monoclinic hafnium dioxide, (Al_Hf–v_O) defect complex, on the O site with 4 Hf neighbours at a mean 2.20 Å, net spin 1 μB at charge 0 and 0 μB at charge -1, in a metastable form at charge 0 by HISS (remark: the host also self-traps holes; such values missed their lab check) => full width at half maximum of the emission band at 0 K for hole capture at charge -1 0.51 eV
tetragonal P42/nmc ZrO2 with Al substituting 3.12% of the cation sites and Cl substituting 1.56% of the anion sites, stress-free, one quasi-random Zr31AlO63Cl cell by GGA-PBEsol (remark: not checked against measurements) => shortest edge length of the pseudo-cubic unit cell 5.079 angstrom, middle pseudocubic lattice parameter 5.079 angstrom, max(apc, bpc, cpc) 5.198 angstrom